HfRhSi, (100) slab, about 13 Å thick, with Zr for the outermost Hf | HISS | theoretical bandgap 0.00 eV
Na3CrO4 [I-42m], (100) surface, 5.0 Å film | HSE06 | theoretical bandgap 2.55 eV